Simulation summary

Formula, Symmetry, Case, Functional, Lattice thermal conductivity κL [W/mK], Lattice contribution to thermal conductivity in the isotopically pure limit [W/mK], Lattice thermal conductivity κL for 100 nm grains [W/mK], Thermal diffusivity of the lattice [mm²/s], CV per unit volume [MJ/(m³ K)], Anharmonic phonon line width in % of frequency (heat-capacity-weighted average)
NiRhF6, "R-3, rhombohedral", absolute temperature 600 K, r2SCAN+U, 4.9, 4.9, 4.1, 1.5, 3.30, 5.2